| compound | symmetry | functional | density [g/cc] | E_compound − E_competing phases [meV per atom] | atomization energy per atom [eV/atom] |
|---|---|---|---|---|---|
| SnKAs | P63mc, No. 186 | r2SCAN+rVV10 | 4.11 | 27 | 2.96 |